Ca3La3Rh3Pd2Pt [C2] by r2SCAN meta-GGA => mean distance from Pt to its 9 nearest neighbours 2.981 Å, mean distance from Pd to its 9 nearest neighbours 2.997 Å